Calculations on a vanadium-for-Ga substitution in ZB GaAs (net spin 2 μB at charge 0 and 3 μB at charge -1) with HISS (remark: such barriers missed their lab check, and real ones can be far lower) yield a Marcus capture barrier (electron capture at charge 0) of 0.21 eV and a Marcus capture barrier (hole capture at charge -1) of 1.22 eV.
Calculations on CH3N(CH3)CH2CHN(CH2)CH3(ads) → CH3N(CH3)CH2CHN(CH2)CH2(ads) + H(ads) on Si-terminated NiSi2(111) with harmonic transition-state theory on rev-vdW-DF2 (remark: this method missed its lab check on barriers; the barrier may be too low, as DFT didn't follow the whole path) yield a log10 of the forward rate constant in s⁻¹ (200 °C) of 5.0, a log10 of the forward rate constant in s⁻¹ (300 °C) of 6.4, a log10 of the forward rate constant in s⁻¹ (400 °C) of 7.4 and a log10 of the backward rate constant in s⁻¹ (300 °C, per site at unit coverages) of 3.3.
With PBE0-D3(BJ)//ωB97X-D3(BJ), we obtain for the gas-phase dissociative ionization e⁻ + SbH2(vinyl) → SbH2 + C2H3⁺ + 2 e⁻ (remark: not checked against measurements) a thermochemical threshold energy at 0 K of 11.38 eV.
Calculations on initially bare anatase TiO2(101), after replacing 0.9 O per nm² by 2 Cl each (1.16 nm² cell) with r2SCAN+rVV10 yield a number of broken back bonds in the cell of 0.0.
With GGA-PBEsol, we obtain for one adsorbed Ir atom on a (110)-oriented Cu substrate compressed by 3% along both in-plane directions (remark: not checked against measurements; the adatom is metastable, as it's lower once it enters or rearranges the surface; the adatom is partly embedded, or the surface buckles under it) a hopping diffusion barrier in the easiest direction of 0.304 eV, a hopping diffusion barrier in the second easiest direction of 2.826 eV and a barrier for exchange with a surface atom of 0.031 eV.
Calculations on an O vacancy in amorphous In-Ga-Zn oxide (In:Ga:Zn = 2:1:1) (mean over O sites bonded to 1 In + 2 Ga) with r²SCAN (remark: a learned potential made the glass; not checked against measurements) yield an energy relative to the average O site (charge +2) of 0.18 eV.
With ωB97M-V//ωB97X-D3(BJ), we obtain for the ionizing electron–In(OH2) collision yielding H2O⁺ + In + 2e in the gas phase (remark: not checked against measurements) a thermochemical threshold energy at 0 K of 12.59 eV.
With CCSD(T)//ωB97X-D3(BJ), we obtain for the gas-phase dissociative electron attachment e⁻ + BMe2(NMe2) → BMe(NMe2)⁻ + CH3 (remark: not checked against measurements) a thermochemical threshold energy at 0 K of 4.33 eV.